{"formula": "Cs2AgPbBr6", "sg": "I4/m", "xc": "vdW-DF3-opt1", "theoretical band gap E_g [eV]": 0.00}
{"formula": "ordered In0.5Ga2Al0.5AsN2", "sg": "P1", "xc": "SCAN+rVV10", "theoretical band gap E_g [eV]": 1.08}
{"formula": "ordered Mg0.4Zn0.4Cd0.2O", "sg": "Imm2", "xc": "HSEsol", "theoretical band gap E_g [eV]": 2.71}
{"formula": "Y6AsN2S2 (110) surface", "sg": "C2/m", "case": "15.9 Å slab", "xc": "DFT-HSE06", "theoretical band gap E_g [eV]": 0.00}
{"formula": "Zn2GeTe4", "sg": "C2", "xc": "optB88-vdW", "theoretical band gap E_g [eV]": 0.17}
{"formula": "ordered WS1.5Te0.5", "sg": "C2/m", "case": "two-dimensional structure, 2-layer-thick film", "xc": "HSE06+D3(BJ)", "theoretical band gap E_g [eV]": 1.42}
{"formula": "CsCaSbCl6 (11-20) surface", "sg": "P312", "case": "14.0 Å slab", "xc": "PBEsol+D3(BJ)", "theoretical band gap E_g [eV]": 3.30}
{"formula": "PbZnSe2", "sg": "P63mc", "case": "sheet, 1 layer", "xc": "r2SCAN-L", "theoretical band gap E_g [eV]": 0.72}
{"formula": "MgCdZn4O6", "sg": "Cmmm", "xc": "DFT-PBEsol", "remark": "doubtful: it relaxed to a cell whose proportions differ from the given one's by over 8%", "theoretical band gap E_g [eV]": 0.03}
{"formula": "Ni4InSb", "sg": "Cmcm", "xc": "PBEsol+DMFT", "theoretical band gap E_g [eV]": 0.00}
{"formula": "Zr3Nb3Pt2", "sg": "R32", "xc": "WC", "theoretical band gap E_g [eV]": 0.00}
{"formula": "Sc2TiZn6 (10-10) surface", "sg": "P6/mmm", "case": "19.2 Å slab", "xc": "DFT-HSE06", "theoretical band gap E_g [eV]": 0.00}
{"formula": "W2NiP3 (100) surface", "sg": "C2/m", "case": "6.1 Å slab", "xc": "PBEsol+DMFT", "theoretical band gap E_g [eV]": 0.00}
{"formula": "HgBiAs", "sg": "P3m1", "case": "(11-20) surface, 10.2 Å film", "xc": "HISS+SOC", "theoretical band gap E_g [eV]": 0.56}
{"formula": "orthorhombic perovskite sodium iron trifluoride (001) surface", "case": "8.1 Å slab", "xc": "HISS", "theoretical band gap E_g [eV]": 4.49}
{"formula": "CuPtF6 (10-10) surface", "sg": "R-3", "case": "7.2 Å slab", "xc": "DFT-PBEsol", "theoretical band gap E_g [eV]": 0.00}